Simulation summary

When Ag$_3$P$_{11}$ (space group Cm, #8) (+2% equibiaxial strain in (100)) is calculated with MN15-L, the lowest photon energy hν with α ≥ 10 μm⁻¹ is 2.180 eV, the optical reflectance for 589 nm light is 34.30 %, the refractive index at 589 nm is 3.782, the extinction coefficient κ (λ = 589 nm) is 0.398, the refractive index at 193 nm is 1.944 and the extinction coefficient κ (λ = 193 nm) is 2.142.

We ran HSE06+BSE on Ruddlesden-Popper Sr2SnO4 (space group I4/mmm) (-2% uniaxial strain along [110]) and found that its BSE refractive index at 589 nm is 2.020.